First-principles data

clean Al(111) single-crystal surface, ordered monolayer of the phosphonic acid C11H25O4P (R-PO(OH)2 → RPO3H* + ½ H2, R = 11-hydroxyundecyl), coverage 4.15 molecules nm⁻², 2 per surface cell / BEEF-vdW on rev-vdW-DF2 geometries (remark: not checked against measurements) / work function of the uncoated surface 4.27 eV
methyl-terminated OSG (SiCOH) with Me/Si = 1.0 (Si22C22O33H66 cell), reaction Si-CH3 + HBr → Si-Br + CH4 of one molecule with one Si-CH3 bond, attack on Si bonded to 2 O and 2 C, cleaving one 1.85 Å bond to C that carries 3 H and 1 Si, at 111°, 111° and 113° to that bond, site chosen for low TS energy / r2SCAN+rVV10 (remark: the glass is a bond-switching model) / zero-point correction to the energy of the molecule beside the bond before it reacts (relative to the free gas and the empty glass) 0.05 eV / zero-point correction to the transition-state energy (relative to the free gas and the empty glass) 0.09 eV / zero-point correction to the reaction energy (from the free gas and the empty glass, with the by-product removed to the gas) 0.08 eV
MoOCl4* dissociation into MoCl4* and O* on Si-terminated Mo3Si(110) with 17.7 preadsorbed Mo atoms per nm², slab cell with a surface area of 1.35 nm² / optB88-vdW//rev-vdW-DF2 (remark: the same calculation in rev-vdW-DF2 missed its lab check on clean surfaces' barriers; an adsorbed state may be short-lived; it may split as it lands; the saddle has no imaginary mode on a rigid slab; a reactant or product has no intact minimum) / activation barrier from the adsorbed reactant 0.18 eV
amorphous gallium-zinc oxide (5:1 Ga:Zn), O atom (bonded to 3 Ga; 3.70 Å from the defect) at interstitial H (charge +1; as a hydroxyl; nearest metals Ga at 2.3 Å, Ga at 2.5 Å, Zn at 2.6 Å, Ga at 2.6 Å and Zn at 3.1 Å) / HSE06 on r2SCAN geometries (remark: such values missed their lab check; a learned potential made the glass) / quadrupole coupling C_Q of ¹⁷O 5.88 MHz
beryllium-doped AlP (F-43m) with a dopant concentration of 7.6×10²⁰ atoms/cm³ (3.12% of the aluminum replaced), without spin-orbit coupling, periodic arrangement of neutral dopant atoms, undoped bulk r2SCAN cell dimensions / DFT-r2SCAN (remark: not checked against measurements) / Fermi level below the valence band edge 0.126 eV / Fermi level below the conduction band edge 2.043 eV
CH* → C* + H* on N-precovered Ir(111) (3.9 N atoms/nm²), slab cell with a surface area of 1.03 nm² / RPBE//rev-vdW-DF2 / activation barrier from the adsorbed reactant 1.33 eV / reverse activation barrier from the separately adsorbed products 0.53 eV / energy of the transition state less that on the clean surface, both relative to the gas 0.58 eV
silicon (110) passivated with hydrogen except at the sites involved, reaction CH3* + H* → CH4(g) (recombinative desorption) at two top atoms that face each other across a trough (Si-CH3 and Ge-H), A_cell = 1.25 nm² / transition-state theory on HSE06-D3(BJ)//r2SCAN+rVV10 with a CCSD(T) cluster correction (remark: r2SCAN+rVV10 missed its lab check on barriers) / log10 of the rate constant of crossing the barrier in s⁻¹ (from the start of the path, 400 °C) -8.9 / log10 of the rate constant of crossing the barrier in s⁻¹ (from the start of the path, 600 °C) -3.9 / log10 of the rate constant of crossing the barrier in s⁻¹ (from the start of the path, 800 °C) -0.7 / log10 of the rate constant of crossing the barrier in s⁻¹ (from the start of the path, 1000 °C) 1.5
α-quartz silica (space group P3221), Ga–Mg complex (Ga_Si–Mg_Si), charge 0, spin 1/2, about C1 symmetry, nucleus: O with 1 O at 1.33 Å and 1 Mg at 2.13 Å, part of the defect and with the most spin / r2SCAN on HSE06 geometries (remark: in a test radical the isotropic part was over 25% off the all-electron value) / isotropic ¹⁷O hyperfine coupling a -86.1 MHz / axial ¹⁷O hyperfine coupling b (A∥ = a + 2b) -112 MHz
clean Si(001)-(2×1), reaction H2S(g) → SH* + H* (dissociative adsorption) at facing atoms of two dimer rows (bare Si and bare Si), in-plane supercell area 2.36 nm² / r2SCAN+rVV10 (remark: this method missed its lab check on barriers; a state with two lone dangling bonds may have a lower, spin-polarized form) / activation barrier (from the adsorbed state) 0.21 eV / transition-state energy (relative to the separated reactants) -0.80 eV / reverse barrier 1.69 eV
monolayer TaOCl2 in the NbOI2 structure, optimized after seeding polar displacements / r2SCAN+rVV10 (remark: not checked against measurements; it has no polar well) / theoretical band gap 1.19 eV
pristine TiN (100) facet, C atom (in C4H10O3P; bonded to 2 H, C and P) of reacted BuPO3H2 (split into C4H10O3P (on Ti) and H (on Ti)), at a coverage of 0.56/nm² / r2SCAN ΔSCF on r2SCAN+rVV10 geometries (remark: not checked against measurements; other products may be lower) / initial-state part of the C 1s shift (relative to C bonded to 2 H, C and P in gaseous BuPO3H2, after adding the adsorbate-free surface's work function) -0.86 eV
adsorbed SiH3N(CH3)2 → adsorbed SiH2N(CH3)2 + adsorbed H on Ni/Si-terminated NiSi(111) bearing 0.6 iPr-dad ligands per nm², 1.54 nm² cell, iPr-dad: 1,4-diisopropyl-1,4-diazabutadiene / harmonic transition-state theory on r2SCAN+rVV10//rev-vdW-DF2 (remark: the same calculation in rev-vdW-DF2 missed its lab check on clean surfaces' barriers; an adsorbed state may be short-lived; may be too fast, as any rise to the separated fragments isn't counted) / log10 of the forward rate constant in s⁻¹ (200 °C) 12.7 / log10 of the forward rate constant in s⁻¹ (300 °C) 12.8 / log10 of the forward rate constant in s⁻¹ (400 °C) 12.9